Computed values

PBE0 gives Zn$_2$GeO$_4$ (R-3, no. 148) a calculated band gap of 4.78 eV. In experiments on Zn2GeO4 (R-3), the band gap is 4.6 eV (willemite).
BLYP gives cubic BAs (F-43m) a zone-centre transverse optical phonon frequency of 653 1/cm. In the lab, BAs (F-43m) shows a zone-centre TO phonon of 695 cm⁻¹ (zinc blende, Raman scattering).
B3LYP predicts that spinel Sn3N4 (Fd-3m) has an elastic stiffness constant C$_{33}$ of 269 GPa, an elastic stiffness constant C$_{44}$ of 140 GPa and an elastic stiffness constant C$_{66}$ of 140 GPa.
r2SCAN0 predicts that CdEuGeSe$_4$ (Ama2, no. 40) (remark: in its own antiferromagnetic order) has a total magnetic moment per atom of 0.00 μB per atom.